r2SCAN+rVV10 gives a surface O atom (bonded to Zr, and to Hf of the adsorbate; 0.6 Å above the adsorbate-free surface's top heavy atom) beside the adsorbed product of the step O-H* + O-Hf(NEtMe)3* → (O)2Hf(NEtMe)2* + HNEtMe (earlier: Hf(NEtMe)4 binds at O-H and loses NEtMe as HNEtMe) on surface-hydroxylated m-ZrO2(-111) (4.5 OH_br/nm²) (coverage 0.75 per nm²) (remark: the product may have lower forms) a bond length O-Zr of 2.02 Å and a bond length O-Hf (to the adsorbate) of 1.93 Å.